DFT results

amorphous Al0.74Hf0.16Lu0.1Ox was studied in r2SCAN+rVV10 (remark: a learned potential made the glass), where its harmonic heat capacity at 100 K equals 0.159 J/g·K, its harmonic heat capacity at 150 K equals 0.262 J/g·K, its harmonic heat capacity at 200 K equals 0.350 J/g·K, its harmonic heat capacity at 250 K equals 0.422 J/g·K, its harmonic heat capacity at room temperature equals 0.478 J/g·K and its harmonic heat capacity at 400 K equals 0.554 J/g·K.
Within r2SCAN+rVV10, amorphous AlLaOx (Al:La = 77:23) (remark: a learned potential made the glass) is found to have a mass density (ρ) of 4.07 g/cm^3.
amorphous silicon aluminum oxynitride (Si0.87Al0.13O0.337N1.066) was studied in r2SCAN+rVV10 (remark: a learned potential made the glass), where its mean Born effective charge of aluminum equals 2.75 e, its mean Born effective charge of nitrogen equals -2.37 e, its mean Born effective charge of oxygen equals -2.00 e and its mean Born effective charge of silicon equals 3.27 e.
amorphous Cu62Y38 was studied in r2SCAN (remark: a learned potential made the glass; this method failed its lab check), where its κ_e + κ_L at 600 K equals 10.9 W/(m K).
amorphous S0.67Sb0.33 was studied in r2SCAN+rVV10 (remark: a learned potential made the glass), where its mean Born effective charge of sulfur equals -1.63 e and its mean Born effective charge of antimony equals 3.31 e.
amorphous B73N27 at 2.450 g/cm³ was studied in r2SCAN+rVV10 (remark: a learned potential made the glass; this method failed its lab check; its conductivities tend to be low), where its Allen–Feldman (AF) thermal conductivity at room temperature equals 1.73 W/(m K) and its thermal diffusivity κ/(ρc) at room temperature equals 0.722 mm²/s.
amorphous Si0.54B0.31P0.15Ox was studied in r2SCAN+rVV10 (remark: a learned potential made the glass), where its mean Born effective charge of boron equals 2.29 e, its mean Born effective charge of oxygen equals -1.55 e, its mean Born effective charge of phosphorus equals 3.38 e and its mean Born effective charge of silicon equals 3.27 e.
Gold substituting for tantalum (Au_Ta) in amorphous tantalum-oxygen (28.6 at.% Ta and 71.4 at.% O) (average over sites) was studied in HSE06 (remark: this method missed its lab check; a learned potential made the glass), where its ε_vert(-4→-3) − E_VBM equals 1.33 eV and its vertical defect level below E_c, charge state -4 to -3 equals 3.56 eV.